DFT results

According to rev-vdW-DF2, the surface reaction SiH$_{3}$N(CH$_{3}$)$_{2}$(a) → N(CH$_{3}$)$_{2}$(a) + SiH$_{3}$(a) on Si-terminated Mo$_{3}$Si(110) with Br preadsorbed at 7.4 atoms nm⁻² (1.35 nm² cell) has a breaking N-Si bond distance at the TS of 2.50 angstrom, a magnitude of the imaginary frequency at the transition state in the rigid-slab approximation of 16 cm^-1, a net atomic Bader charges summed over the adsorbate in the transition state of -0.67 e and an E$_{ZPE}$(TS) − E$_{ZPE}$(IS) of 0.04 eV.